Q: What does PBEsol on HSE06 geometries give for a C–Zr defect pair (CO–ZrHf) in m-HfO<sub>2</sub> (charge +3, spin 1/2, on the O site with 3 Hf at a mean 2.08 Å, about C1 symmetry, nucleus: Hf with 7 O at 2.07 to 2.20 Å, 2.91 Å from the atom with the most spin)?
A: The Voronoi spin population of the atom is 0.011 electrons.